Calculated properties

FeCoPI [Pmm2], 2D sheet, 1 layer by r2SCAN+rVV10 (remark: doubtful) => work function 3.1 eV
La2Ru2Al [Immm], neutral La antisite on the Al site, 35-atom cell by HSE06 => density of states within about 0.4 eV of the Fermi level 0.468 states/eV per atom